## As3Be3La in P-31m, trigonal
r²SCAN results
crystallographic density Dx: 4.79 g/cc
cohesive energy (E_coh): 4.08 eV atom⁻¹

## AcLaMo2N6 in Cm, monoclinic
r2SCAN+D4 results
crystallographic density Dx: 7.91 g/cc

## CrFeMnO6Tc in R3, rhombohedral
r2SCAN+U results
crystallographic density Dx: 5.63 g/cc

## AlHSe in C2, monoclinic
r2SCAN+rVV10 results
crystallographic density Dx: 3.50 g/cc
cohesive energy (E_coh): 3.50 eV atom⁻¹